First-principles data

Crystal; System; Functional; Remark; Result
an isolated pair of neutral Sb and Xe atoms; lowest electronic state found, relative to the separate atoms; scalar-relativistic ωB97M-V; not checked against measurements; "V(r = 2.4 Å) 2.683 eV; V(r = 2.6 Å) 1.691 eV; V(r = 2.8 Å) 1.276 eV; V(r = 3 Å) 0.761 eV; V(r = 3.25 Å) 0.343 eV; V(r = 3.5 Å) 0.136 eV"
isolated neutral S–W diatomic system; lowest electronic state found, relative to the separate atoms; scalar-relativistic r²SCAN; "not checked against measurements; lacks spin-orbit coupling, which matters here"; "V(r = 0.9 Å) 199.4 eV; V(r = 1 Å) 124.1 eV; V(r = 1.1 Å) 78.95 eV; V(r = 1.2 Å) 49.95 eV; V(r = 1.3 Å) 30.11 eV; V(r = 1.4 Å) 16.98 eV"
isolated neutral Zn–Mo diatomic system; lowest electronic state found, relative to the separate atoms; scalar-relativistic CCSD(T); not checked against measurements; "V(r = 0.3 Å) 8054.6 eV; V(r = 0.35 Å) 5424.9 eV; V(r = 0.4 Å) 3757.3 eV; V(r = 0.45 Å) 2682.0 eV; V(r = 0.5 Å) 1976.0 eV; V(r = 0.6 Å) 1058.6 eV"
isolated neutral Li–Li atom pair; lowest electronic state found, relative to the separate atoms; scalar-relativistic PBE0; not checked against measurements; "V(r = 0.05 Å) 2025.1 eV; V(r = 0.07 Å) 1318.4 eV; V(r = 0.1 Å) 812.8 eV; V(r = 0.125 Å) 591.4 eV; V(r = 0.15 Å) 452.1 eV; V(r = 0.2 Å) 291.1 eV"
isolated neutral Fe–Kr diatomic system; lowest electronic state found, relative to the separate atoms; scalar-relativistic r²SCAN; not checked against measurements; "V(r = 0.25 Å) 9663.8 eV; V(r = 0.3 Å) 6379.9 eV; V(r = 0.35 Å) 4281.2 eV; V(r = 0.4 Å) 2922.8 eV; V(r = 0.45 Å) 2074.6 eV; V(r = 0.5 Å) 1522.9 eV"
isolated neutral Ir–Au diatomic system; lowest electronic state found, relative to the separate atoms; scalar-relativistic PBE0; not checked against measurements; "V(r = 0.45 Å) 7962.2 eV; V(r = 0.5 Å) 5529.1 eV; V(r = 0.6 Å) 2844.3 eV; V(r = 0.7 Å) 1579.1 eV; V(r = 0.8 Å) 913.5 eV; V(r = 0.9 Å) 544.2 eV"
an isolated pair of neutral Cs and Lu atoms; lowest electronic state found, relative to the separate atoms; scalar-relativistic r²SCAN; not checked against measurements; "V(r = 0.4 Å) 8376.2 eV; V(r = 0.45 Å) 5761.3 eV; V(r = 0.5 Å) 4096.6 eV; V(r = 0.6 Å) 2227.1 eV; V(r = 0.7 Å) 1266.9 eV; V(r = 0.8 Å) 749.5 eV"
isolated neutral H–K diatomic system; lowest electronic state found, relative to the separate atoms; scalar-relativistic PBE0; not checked against measurements; "V(r = 0.25 Å) 335.2 eV; V(r = 0.3 Å) 238.9 eV; V(r = 0.35 Å) 174.2 eV; V(r = 0.4 Å) 128.6 eV; V(r = 0.45 Å) 95.93 eV; V(r = 0.5 Å) 72.34 eV"
isolated neutral He–Ar diatomic system; lowest electronic state found, relative to the separate atoms; scalar-relativistic LDA; the same calculation in r2SCAN missed its lab check on noble gases' repulsion below 80 eV; "V(r = 2 Å) 0.452 eV; V(r = 2.2 Å) 0.168 eV; V(r = 2.4 Å) 0.047 eV; V(r = 2.6 Å) 0.001 eV; V(r = 2.8 Å) -0.013 eV"
isolated neutral K–Ba diatomic system; lowest electronic state found, relative to the separate atoms; scalar-relativistic Hartree-Fock; not checked against measurements; "V(r = 1.2 Å) 100.4 eV; V(r = 1.3 Å) 73.13 eV; V(r = 1.4 Å) 54.00 eV; V(r = 1.5 Å) 40.18 eV; V(r = 1.6 Å) 30.19 eV; V(r = 1.8 Å) 17.50 eV"
isolated neutral Sc–Lu diatomic system; lowest electronic state found, relative to the separate atoms; scalar-relativistic LDA; not checked against measurements; "V(r = 1.3 Å) 32.86 eV; V(r = 1.4 Å) 20.71 eV; V(r = 1.5 Å) 12.83 eV; V(r = 1.6 Å) 7.731 eV; V(r = 1.8 Å) 1.907 eV; V(r = 2 Å) -0.328 eV"
an isolated pair of neutral Ni and Pb atoms; lowest electronic state found, relative to the separate atoms; scalar-relativistic r²SCAN; "not checked against measurements; lacks spin-orbit coupling, which matters here"; "V(r = 1.6 Å) 10.80 eV; V(r = 1.8 Å) 2.400 eV; V(r = 2 Å) -0.898 eV; V(r = 2.2 Å) -2.047 eV"
isolated neutral Cu–Cs diatomic system; lowest electronic state found, relative to the separate atoms; scalar-relativistic Hartree-Fock; "not checked against measurements; the basis may hold a barely bound electron too tightly"; V(r = 0.4 Å) 4530.4 eV
an isolated pair of neutral Ca and Fe atoms; lowest electronic state found, relative to the separate atoms; scalar-relativistic Hartree-Fock; not checked against measurements; "V(r = 0.5 Å) 997.2 eV; V(r = 0.6 Å) 537.7 eV; V(r = 0.7 Å) 293.9 eV; V(r = 0.8 Å) 171.5 eV; V(r = 0.9 Å) 106.3 eV; V(r = 1 Å) 69.60 eV"
isolated neutral As–Sr diatomic system; lowest electronic state found, relative to the separate atoms; scalar-relativistic ωB97M-V; not checked against measurements; "V(r = 0.3 Å) 8051.8 eV; V(r = 0.35 Å) 5437.0 eV; V(r = 0.4 Å) 3780.4 eV; V(r = 0.45 Å) 2698.3 eV; V(r = 0.5 Å) 1994.4 eV; V(r = 0.6 Å) 1105.8 eV"
isolated neutral Ge–Br diatomic system; lowest electronic state found, relative to the separate atoms; scalar-relativistic ωB97M-V; not checked against measurements; "V(r = 1.2 Å) 53.03 eV; V(r = 1.3 Å) 34.02 eV; V(r = 1.4 Å) 21.16 eV; V(r = 1.5 Å) 12.45 eV; V(r = 1.6 Å) 6.593 eV; V(r = 1.8 Å) 0.121 eV"